Computed values

Sc2In2BN5 (space group R3m, no. 160) by HSE06 hybrid DFT (remark: without LO-TO splitting) → highest Γ-point phonon frequency 750 1/cm
Sc2GeS (space group P6_3/mmc, no. 194) by HISS → cell volume per atom 19.8 Å3/atom
Mg2ZnCdTe4 (space group Pm), +2.4% biaxial strain in the (001) plane by r2SCAN meta-GGA → E_strain 7.615 meV atom⁻¹, ⟨σ_∥⟩ (tension positive) 1.531 GPa
Cs2K3NaH4Br2 (space group Amm2) by GGA-PBEsol → average electron effective mass 0.52 m_e
P2SSe2 (space group C2/m, no. 12) by r2SCAN+D3(BJ) → E_f -0.03 eV per atom
Ag4SnSb (space group P4/mmm, no. 123), (110)-plane biaxial strain: +1.5% by AM05 (remark: doubtful) → E_strain 3.463 meV atom⁻¹
Hf4GaC2Se (space group P-6m2, no. 187) by GGA-PBEsol → elastic constant C33 291.4 GPa, elastic constant C44 125.0 GPa, VRH Poisson's ratio 0.202, polycrystalline longitudinal sound velocity 5.200 km/s, transverse sound velocity v_t of the polycrystalline aggregate 3.177 km/s, θ_D from the mean sound velocity 417.2 K
Al4AsSbBi2 (space group P2/m) by TM (remark: doubtful: it includes the strain energy of another functional's geometry) → E_f 0.09 eV per atom
C2F4 (space group P2_1/c, no. 14), at p = 2 GPa by rVV10 → minimum optical phonon frequency ω_min at the Γ point (imaginary modes negative) 72.35 1/cm
dolomite CaMgC2O6, ε_[0001] = +0.5%, uniaxial by HSE06 hybrid DFT → calculated E_gap 7.18 eV
Pb7S5Se2 (space group R3m, no. 160) by HSE06 hybrid DFT → calculated smallest valence-to-conduction band gap at the same k-point 2.159 eV
ordered Sr0.5Ca0.5N2 (space group C2, no. 5) by TASK → calculated E_gap 0.00 eV
hexagonal CdSe, (10-10)-plane biaxial strain: +1% by Stillinger-Weber (force field) → E_strain 1.842 meV atom⁻¹, ⟨σ_∥⟩ (tension positive) 1.047 GPa
V2MoO8 (space group Cmm2, no. 35), (001)-plane biaxial strain: -2% by DFT-LDA (remark: doubtful: it relaxed to a cell whose proportions differ from the given one's by over 8%) → calculated smallest valence-to-conduction band gap at the same k-point 1.060 eV
NbMo2Si6 (space group C222, no. 21) by WC → density of electronic states g(E) within roughly 0.2 eV on either side of the Fermi level 0.285 states/eV per atom
TiSiC2 (space group R3m) by PET-OMat-S (machine-learned potential) → isotropic shear modulus μ (Hill approximation) 66.55 GPa, polycrystalline Young's modulus (Hill) 176.8 GPa, elastic constant C11 315.5 GPa, elastic constant C12 99.17 GPa, elastic constant C13 92.91 GPa, elastic constant C33 347.7 GPa
BeZn5Se6 (space group P3m1, no. 156) by r2SCAN meta-GGA → minimum optical phonon frequency ω_min at the Γ point (imaginary modes negative) 34.78 1/cm, average κ_L at 300 K 13.84 W/m-K, lattice contribution to the thermal conductivity normal to the c axis at 300 K 14.99 W/m-K, isotopically pure lattice thermal conductivity κ_pure at 300 K, averaged over x, y and z 14.51 W/m-K
MgZn2Se3 (space group Cmc2_1, no. 36) by GGA-PBEsol → total (electronic + ionic) dielectric constant 9.0
Ta2V3Nb (space group R-3m, no. 166) by revTPSS → density of electronic states g(E) within roughly 0.2 eV on either side of the Fermi level 1.173 states/eV per atom
Ca2CoPt3 (space group C2/m, no. 12) by GGA-PBEsol → magnetization M 0.00 μB/atom
Bi3O4Br (space group P4/mmm, no. 123) by DFT-LDA → average electron effective mass 0.24 m_e
ThSi2-type YSi2 (space group I41/amd) by rev-vdW-DF2 → density of electronic states g(E) within roughly 0.2 eV on either side of the Fermi level 0.381 states/eV per atom
RbScTe2 (space group R-3m, no. 166) by r2SCAN meta-GGA → E_f -1.48 eV per atom
ordered Mg0.5Cd0.5Se0.25Te0.75 (space group Amm2, no. 38) by TASK → hole effective mass m_h* harmonically averaged over directions 0.456 m_e